Computed values

compound, space group, case, theory, remark, result
face-centered cubic Au, -, substitutional Al dopant, r²SCAN, the same calculation in PBEsol missed its lab check, isotropic elastic dipole (positive for lattice expansion) -2.8 eV
transition state of the gas-phase silylation ScCp2Cl + SiH4 → Sc(SiH3)Cp2 + HCl, -, reaction path with 2S+1 = 1, ωB97X-D3(BJ), -, interatomic distance R(H-Cl) of the incipient bond 1.33 Å; MBO of the forming H–Cl bond 0.80
Cu2O(100) with 5.6 bridging OH per nm² (a model of copper's native oxide), -, "H2 adsorbed on a full inhibitor layer of 3-hexyne (bound by hexyne + H* → C6H11*; 2.8 per nm²), 1.43 nm² cell, gas at 10 Pa", transition-state theory on r2SCAN+rVV10, this method missed its lab check on layers' densities and losses, "log₁₀ of the equilibrium fractional surface coverage of the undissociated molecule at 250 °C, reactions excluded -8.1"
product surface of O-H* + MoF6 → O-MoF5* + HF on methylated amorphous SiO2 (a model for SiOCH with 2.8 Si-CH3 and 1.4 OH per square nanometer), -, "H2 adsorbed, 1.45 nm² surface unit cell, gas-phase pressure of 10 Pa", transition-state theory on rev-vdW-DF2//r2SCAN+rVV10, not checked against measurements; one patch of a glass that a learned potential made; the slab may have a lower form, "log₁₀ of the equilibrium fractional surface coverage of the undissociated molecule at 250 °C, reactions excluded -7.0"
reaction Al(N(CH3)2)2(Cp)* → Al(N(CH3)2)2* + (Cp)* on Al-terminated Al3Ta(110), -, -, harmonic transition-state theory on rev-vdW-DF2, "this method missed its lab check on barriers; the barrier may be too low, as DFT didn't follow the whole path", "lg(k_fwd/s⁻¹) at 200 °C 1.9; lg(k_fwd/s⁻¹) at 300 °C 3.9; lg(k_fwd/s⁻¹) at 400 °C 5.2; log10 of the reverse rate constant in s⁻¹ at 300 °C, per site at unit coverages 2.8; log10 of the reaction probability per incident gas molecule at 300 °C 0.0"
PFO adsorbate on Rh(111), -, -, RPBE//rev-vdW-DF2, the same calculation in rev-vdW-DF2 missed its lab check, "formation energy with H2O(g), PH3(g), HF(g) and H2(g) as reference species -1.58 eV"
isolated neutral S–La atom pair, -, "state: lowest found, energy reference: free atoms", scalar-relativistic PBE0, not checked against measurements, interaction potential at an internuclear distance of 1.2 Å 71.92 eV; interaction potential at an internuclear distance of 1.3 Å 46.76 eV; interaction potential at an internuclear distance of 1.4 Å 29.68 eV; interaction potential at an internuclear distance of 1.5 Å 17.84 eV; interaction potential at an internuclear distance of 1.6 Å 9.588 eV; interaction potential at an internuclear distance of 1.8 Å 0.106 eV
single Ir atom on freestanding pristine monolayer TaS2 in the 1H phase, -, -, r2SCAN+rVV10 on rev-vdW-DF2 geometries, "not checked against measurements; a trap on the path costs more to leave; noisy, as this method makes the sheet falsely magnetic", through-sheet diffusion barrier from where the atom lands 2.44 eV
clean (0001)-oriented α-Al2O3 surface, -, "P atom (bonded to 3 O of the surface) of reacted PCl3 (split into P (on O) and 3 × Cl (on Al)), areal coverage of 0.73 per square nanometer", HSE06 ΔSCF on r2SCAN+rVV10 geometries, "its lab check passed, but had no case like this; other products may be lower", "P 2p3/2 binding energy (referenced to the vacuum level of the adsorbate-free surface, calibrated to one measured line) 138.48 eV"
Pd2Si, P-62m, "randomly placed Si atoms on Pd sites, 3.2 per 100 lattice sites, or 5% of the Pd sites", r2SCAN on PBEsol geometries, "a cell changed shape, which a film might not allow", approximate relative contribution of silicon to the PDOS at EF 19 %; approximate relative contribution of palladium to the PDOS at EF 80 %
FeCl2 (10-14) surface, -, "reaction Fe* + Cl* + Hacac(g) → Fe(acac)* + HCl(g) at a top Fe atom (originally bonded to 5 Cl), A = 1.50 nm² per surface cell", r2SCAN+rVV10, not checked against measurements, ΔE_rxn for the ligand-uptake step 0.05 eV
amorphous InGaZnO4 with a low mass density of 4.75 g cm⁻³, -, "In atom (neighbours O at 2.11, 2.12, 2.14, 2.14 and 2.36 Å; nearest metal Ga at 3.03 Å; 5.39 Å from the defect) at an O vacancy holding one H (charge 0; as H on metal; the missing O was bonded to 1 In, 1 Ga and 1 Zn; nearest metals Zn at 1.7 Å, Ga at 1.9 Å, In at 2.8 Å, Ga at 3.2 Å and Zn at 3.7 Å)", HSE06 on r2SCAN geometries, not checked against measurements; a learned potential made the glass; it may ionize in a larger cell; this method's Ga and In couplings were 30 to 70% too small in two measured radicals; the isotropic part lacks core polarization; this form is never the stable one in HSE06, ¹¹⁵In isotropic hyperfine coupling constant 363 MHz; A_min(¹¹⁵In) (hyperfine principal value of smallest magnitude) 356 MHz; ¹¹⁵In A-tensor principal value (middle by absolute value) 356 MHz; principal value of A(¹¹⁵In) with the largest magnitude 377 MHz
glassy AlOF, -, "reaction Al* + 3 F* + 2 Hacac(g) → Al vacancy + AlF(acac)2(g) + 2 HF(g) at a top Al atom (originally bonded to 4 F and 2 O), rebuilt surface geometry, in-plane cell area 1.39 nm²", HSE06-D3(BJ)//r2SCAN+rVV10, r2SCAN+rVV10 missed its lab check on which materials etch; one site of one small amorphous model, energy of the overall reaction per atom removed 4.18 eV
wurtzite-structure GaN with 16.7% of its cation sites occupied by B, -, "biaxially strained (-1%) (0001) film, single Ga40B8N48 SQS, coherent polarization reversal through the layered hexagonal phase", HSE06 on r2SCAN+rVV10 geometries, -, calculated band-gap energy (at the transition state) 3.37 eV
gas-phase dissociative electron attachment e⁻ + AuCl(CNMe) → Au(CNMe)⁻ (as loosely held pieces) + Cl, -, CNMe: methyl isocyanide, ωB97M-V//ωB97X-D3(BJ), "not checked against measurements; unsure, as CCSD(T) disagrees", thermodynamic threshold energy at 0 K 3.22 eV
beta-Ga2O3, C2/m, "N on O's site next to N on O's site, charge -1, spin 1/2, on the O site with 3 Ga at a mean 1.87 Å and the O site with 3 Ga at a mean 1.87 Å, about C2h symmetry, nucleus: Ga with 1 N at 1.85 Å and 3 O at 1.85 to 1.88 Å, 1.85 Å from the atom with the most spin, mean of 4 alike", DD-PBE0 on HSE06 geometries, this charge is never the stable one, ⁶⁹Ga nuclear quadrupole coupling eQV_zz/h -27.7 MHz; atomic spin population (Voronoi partitioning) -0.001 electrons
gas-phase reaction Si(CH3)3(OC(CH3)(CHC(CH3)(O))) → Si(CH2)(CH3)(OC(CH3)(CHC(CH3)(O))) + CH4, -, -, optB88-vdW//PBE0-D3(BJ), not checked against measurements, ΔH_298K of reaction 103.4 kJ mol⁻¹
perovskite-type CaTiO3 in which lanthanum replaces 4 of the calcium atoms and aluminum replaces 4 of the titanium atoms in 8 formula units, -, a single unstressed quasi-random cell, HSE06 on r2SCAN+rVV10 geometries, not checked against measurements; the perovskite cell's tilts and polarity may come from its cation order, energy measured from the phase-separated perovskites 0.5 CaTiO3 + 0.5 LaAlO3 68.8 meV per formula unit
asymmetric tilt boundary between (-1 1 0) and (0 0 -1) planes of two fcc Cu grains rotated by 90.0° about [110], -, -, RPBE, not checked against measurements, GBE 0.55 J/m^2
a free-standing (001) film of 6 cation layers cut from polar orthorhombic (Pca21) HfO2, -, "polar axis c, 1×2 cell, with 2 × (OH⁻ added on the positive face and H⁺ added on the negative face), doped with 2 In for Hf and 1 O vacancy per 52 Å² cell, dopants in the middle layers", r2SCAN+rVV10, not checked against measurements, average effective coordination number of In 5.7; average bond length around indium 2.172 Å; average atoms-in-molecules (AIM) charge on indium 1.97 e; distance between the two closest In atoms 3.35 Å; smallest separation between indium and a vacant oxygen site 1.98 Å; mean bond-vector change far from the dopant atoms 0.14 Å
(2×2)-O_hcp/Ru(0001) at θ_O = 0.25, -, "N atom (bonded to 2 C, and to Ru of the surface) of intact adsorbed imidazole, areal coverage of 0.99 per square nanometer", RPBE ΔSCF on r2SCAN+rVV10 geometries, "its lab check passed, but had no case like this", "N 1s BE (vs. EF, one-point calibration to experiment) 399.45 eV"
the Zr vacancy on Al/Zr-terminated CrB-type ZrAl(001), -, ideal cut, PBEsol + transition-state theory with r2SCAN vibrations, the same calculation in r2SCAN missed its lab check on pure metals' adatoms; its lowest form is Al vacancy plus Al on Zr's site; uses lower magnetic states in which it wasn't relaxed; this ideal face wouldn't be stable in equilibrium, "log10 of the defect diffusion coefficient along [100] in cm²/s at 300 °C -19.0; log10 [δ_sD_s (cm³/s)] along [100], 100 °C, stoichiometric compound -45.8; log10 [δ_sD_s (cm³/s)] along [100], 300 °C, stoichiometric compound -32.9; log10 [δ_sD_s (cm³/s)] along [100], 400 °C, stoichiometric compound -29.3"
diffusion of the Al vacancy along the coincidence interface of Al3Sc(111) with Ru(0001), -, "3:13 surface cells in registry, relative rotation 16.1°, ruthenium strained by 2.7% and 2.7%", PBEsol, the same calculation in r2SCAN missed its lab check; an idealized interface, "migration activation energy Ea,m parallel to [10-1] 0.59 eV; migration activation energy Ea,m parallel to [-12-1] 0.59 eV; lowest-direction migration energy relative to bulk -0.40 eV; migration barrier in the easiest direction minus the bulk's, plus the segregation energy -0.41 eV"
gas-phase reaction SiH2(SMe2) → SiH2 + Me2S, -, -, a collision-limit estimate on CCSD(T)//PBE0-D3(BJ), not checked against measurements, "log10 k∞ (s⁻¹), upper bound, 200 °C 5.5; log10 k∞ (s⁻¹), upper bound, 300 °C 7.5; log10 k∞ (s⁻¹), upper bound, 400 °C 8.9"
gas-phase dissociative electron attachment e⁻ + CH2=CMeCOOMe → CH3C(CH2)C(O)OCH2⁻ + H, -, parent molecule: methyl methacrylate, r2SCAN-D4//ωB97X-D3(BJ), not checked against measurements, thermodynamic threshold energy at 0 K 3.33 eV
clean MgO(100) slab, -, "Si atom (bonded to 3 H and N, and to O of the surface) of intact adsorbed trisilylamine, areal coverage of 0.71 per square nanometer", r2SCAN ΔSCF on r2SCAN+rVV10 geometries, "not checked against measurements; at best metastable, as a reacted form is lower", Si 2p3/2 BE shift from the gas-phase SiH3(NSi2H6) value for Si with bonds to 3 H and N -1.58 eV; initial-state part of the Si 2p3/2 shift (relative to Si bonded to 3 H and N in gaseous SiH3(NSi2H6)) -0.25 eV; final-state (screening) part of the Si 2p3/2 shift (relative to Si bonded to 3 H and N in gaseous SiH3(NSi2H6)) -1.33 eV
reaction W((CH3)3CN)2(N(CH3)2)2* → W((CH3)3CN)2(CH3NCH2)(N(CH3)2)* + H* on W(110), -, -, r2SCAN+rVV10//rev-vdW-DF2, the same calculation in rev-vdW-DF2 missed its lab check, activation energy from the adsorbed reactant 0.51 eV; apparent activation energy relative to the gas-phase reactant -4.68 eV
BH2N(CH3)2 adsorbate on Mo(110), -, -, RPBE//rev-vdW-DF2, the same calculation in rev-vdW-DF2 missed its lab check on binding energies, "adsorption Gibbs free energy ΔG_ads(T, p) at T = 200 °C and p = 10 Pa, harmonic approximation -0.01 eV; adsorption Gibbs free energy ΔG_ads(T, p) at T = 300 °C and p = 10 Pa, harmonic approximation 0.27 eV; adsorption Gibbs free energy ΔG_ads(T, p) at T = 400 °C and p = 10 Pa, harmonic approximation 0.55 eV"
a-SiBCN containing 8 at.% H (Si28B24N54C8H10 cell), -, "reaction Si-N + H2 → Si-H + H-N of one molecule with one Si-N bond, cleavage of one 1.86 Å bond selected for a low-lying TS, attacked Si coordinated to 3 N and 1 C, departing N to 3 Si at 107° and 119° relative to the cleaved bond", r2SCAN+rVV10, not checked against measurements; the glass is a bond-switching model; this glass's gap and easiest reactions may be those of defects, encounter complex energy relative to the infinitely separated molecule and glass 0.00 eV
rutile MgF2, -, Si in an interstitial position, G0W0 from r2SCAN + r2SCAN relaxation energies, a lower state may be missing; an unsure finite-size correction; the host's gap may be too narrow; the guest may have taken a host atom's site; not converged with the cell's size; not checked against measurements, transition level (4+/2+) above Ev 6.27 eV; double donor level (2+/+) above Ev 8.74 eV
gaseous GeMe2I⁺, -, "singlet, cation of: iododimethylgermanium", ωB97X-D3(BJ), -, vibrational zero-point energy 2.014 eV
polar o-phase of HfO2 (Pca2_1) with Si substituting 3.12% of the cations and 3.12% of the O sites left vacant without charge compensation, -, "zero stress, single Hf31SiO62 SQS, homogeneous polarization switching via the tetragonal phase", HSE06 on r2SCAN+rVV10 geometries, the tetragonal structure is distorted, calculated band-gap energy (at the transition state) 2.27 eV